Compound, Symmetry, Case, Method, Remark, Result
Sb3Te2S2, C2/m, -, r²SCAN+rVV10, -, electronic density of states at the Fermi level N(EF) 0.24 per eV per atom
Ho3Co2Ge3, Cmcm, -, r2SCAN, -, elastic shear modulus 68.4 GPa; tensile modulus 168 GPa; Poisson's ratio 0.23; ρ 9.24 g/cc; bulk modulus (K) 103 GPa; elastic anisotropy index Aᵁ 0.08
Ge2AsTe6, C2/c, -, r²SCAN+rVV10, "metallic, and in good metals electrons carry most of the heat", K/G 2.58; longitudinal sound velocity 2.92 km/s; shear wave velocity 1.48 km/s; mean sound velocity vm 1.65 km/s; Debye temperature 161 K; minimum lattice thermal conductivity κ_min 0.35 W/m-K
FePd15Bi4, P4/mmm, -, r2SCAN, -, atomic volume 16.7 Å³ per atom
TlCrVCl6, P-31c, -, r²SCAN+U+rVV10, -, formation enthalpy -1.42 eV atom⁻¹
C12H20Ge2O2, P21/c, -, r²SCAN+rVV10 shifted to the HSE06 gap, -, "refractive index (589 nm, 4° from c) 1.60; index of refraction for b-polarized light (589 nm) 1.68; refractive index nearly perpendicular to (100) at a wavelength of 589 nm 1.88"
ScNi5Sb, P4/mmm, -, HSE06, -, calculated band gap 0.00 eV
C6H16I2N2Pt, C2/c, -, r²SCAN+rVV10, -, formation enthalpy -0.17 eV atom⁻¹
MoIr5, Cmmm, -, r2SCAN, -, mean Bader charge on molybdenum atoms 1.25 e; mean Bader charge on iridium atoms -0.25 e
V2MnNiIr2Al2, P-4m2, 193Ir Mössbauer spectrum, r2SCAN, -, mean IS (vs. metallic Ir) 1.18 mm/s
Na3Cr2ZrTe6, C2/m, -, r²SCAN+rVV10, -, (ρλ)_max (worst transport axis) 132 ×10⁻¹⁶ Ω m²; current spin polarization 100 %
CaMg30NiO32, P4/mmm, -, r²SCAN+U, -, VB effective density of states at 300 K 2.2e+20 cm⁻³; VB1–VB2 splitting in the spin channel of the VBM 0.05 eV; ΔE to VB top of opposite spin 0.44 eV